DFT results

crystal & symmetry & case & method & remark & result \\
\hline
TiMoCN & I-4m2, no. 119 & - & vdW-DF3-opt1 & - & computed VBM–CBM gap 0.00 eV \\
Po3Se2S4 & P1, no. 1 & - & r2SCANh & doubtful: it includes the strain energy of another functional's geometry & alloy formation enthalpy from the C2/m parent compounds PoSe2 and PoS2 5.796 meV/atom \\
Mo2SnS2Se4 & P3m1, no. 156 & - & optB88-vdW & - & average volume per atom 22.3 Å^3/atom \\
Y-Ru-In compound Y4Ru3In & P4/mmm, no. 123 & - & r2SCAN meta-GGA & - & average volume per atom 21.2 Å^3/atom \\
Pb6SiO8 & F-43m, no. 216 & - & DFT-LDA & - & average volume per atom 18.9 Å^3/atom \\
AgZnVS4 (silver zinc vanadium sulfide) & I-4, no. 82 & - & r2SCAN meta-GGA & - & harmonic average of the effective mass of holes over crystal directions 0.862 m₀; Hill shear modulus 13.30 GPa; polycrystalline Young's modulus (Hill) 35.32 GPa; single-crystal elastic constant C11 45.87 GPa; single-crystal elastic constant C12 20.72 GPa; single-crystal elastic constant C13 31.06 GPa \\
Na2MnO2 & P-3m1 & - & DFT-LDA & - & computed VBM–CBM gap 0.00 eV \\
Ba2ZnSi (barium zinc silicide) & R3m, no. 160 & using the Ba2AuSi cell parameters & DFT (PBEsol) & - & density of states N(E) averaged over approximately EF ± 0.2 eV 0.843 states/eV per atom; mean carrier speed at the Fermi energy 2.416 10⁵ m/s; unscreened plasma energy averaged over polarisation directions 2.093 eV; ab-plane unscreened plasma frequency 2.171 eV; Drude ħω_p (c-axis component) 1.930 eV; direction-averaged resistivity scaling figure of merit (ρ0λ) 33.15 10⁻¹⁶ Ω m² \\
cubic cesium tribromogermanate & - & - & r2SCAN+rVV10 & - & average volume per atom 33.1 Å^3/atom \\
Li-Hf-Rh-Pb compound LiHfRhPb & F-43m, no. 216 & - & r2SCAN meta-GGA & - & harmonic average of the effective mass of holes over crystal directions 0.483 m₀ \\
α-Zn2V2O7 & C2/c & -1% uniaxial strain along [001] & r2SCAN0 & - & computed VBM–CBM gap 5.27 eV \\
Co2Si & Fm-3m & - & TM & - & density of states N(E) averaged over approximately EF ± 0.2 eV 1.390 states/eV per atom; mean carrier speed at the Fermi energy 3.083 10⁵ m/s; spin polarisation near the Fermi level -28.12 %; largest atomic spin magnetic moment 0.170 Bohr magnetons \\
LaCu2HgSi & I4mm & - & DFT (PBEsol) & - & enthalpy of formation -0.41 eV/atom \\
Ba2ZrSnO6 & Fm-3m & at 4.5 GPa & HSE06+BSE & - & binding energy Eb of the lowest-energy direct exciton 0.535 eV; 589 nm refractive index with excitonic contributions included 2.147 \\
I4BrF3 & Imm2, no. 44 & - & PET-MAD-S 1.6+D3(BJ) (machine-learned potential) & - & average volume per atom 30.5 Å^3/atom \\
LiBiS2 (lithium bismuth sulfide) & R-3m, no. 166 & - & SevenNet-0 (machine-learned potential) & - & average volume per atom 21.8 Å^3/atom \\
Ni-Au-Ga compound Ni4AuGa3 & P4/mmm, no. 123 & - & SevenNet-l3i5 (machine-learned potential) & - & Hill shear modulus 24.96 GPa; polycrystalline Young's modulus (Hill) 71.04 GPa; single-crystal elastic constant C11 185.1 GPa; single-crystal elastic constant C12 132.1 GPa; single-crystal elastic constant C13 145.3 GPa; single-crystal elastic constant C33 171.0 GPa \\
CrVO4-type InPO4 & Cmcm & - & SCAN & doubtful: it includes the strain energy of another functional's geometry & enthalpy of formation -2.31 eV/atom \\
HfZr2TiN2 & Pm & - & optB88-vdW & - & average volume per atom 15.0 Å^3/atom \\
KIF2 & P63/mmc, no. 194 & +1.5% isotropic strain within the (10-10) plane & PET-MAD-S 1.6 (machine-learned potential) & - & wavenumber of the lowest-lying optical phonon at the Brillouin zone centre (negative if imaginary) -34.79 1/cm \\
D022 VNi3 & - & +1.12% shear deformation between [100] and [001] & r2SCAN meta-GGA & - & wavenumber of the lowest-lying optical phonon at the Brillouin zone centre (negative if imaginary) 212.6 1/cm \\
BaCoPtP2 (barium cobalt platinum phosphide) & I-4m2, no. 119 & - & DFT-LDA & - & enthalpy of formation -0.85 eV/atom \\
Mo-Rh-Al compound MoRh3Al2 & P4/mmm, no. 123 & - & BEEF-vdW & - & wavenumber of the lowest-lying optical phonon at the Brillouin zone centre (negative if imaginary) 111.1 1/cm \\
Na4OBrI & I4mm, no. 107 & - & r2SCAN meta-GGA & - & electron band mass 0.32 m₀ \\